First-principles data

BaLaCuS3 (Pnma, no. 62)
functional: r2SCAN+SOC
remark: The undoped crystal's own electrons and holes change the coefficient by 10 μV/K or more up to 10¹⁸ per cm³ at 900 K, and the second set's often at heavier doping and lower temperature too. Those values hang on the gap, and on giving electrons and holes the same relaxation time. r2SCAN usually makes a gap too narrow
relaxation-time-normalized electrical conductivity of the undoped crystal parallel to the a axis at 600 K: 2.2e-05 ×10¹⁸ per Ω m s
ratio of b-axis electrical conductivity to relaxation time at 600 K without doping: 4.6e-05 ×10¹⁸ per Ω m s
undoped conductivity σ along lattice vector c divided by scattering time τ at 600 K: 1.7e-05 ×10¹⁸ per Ω m s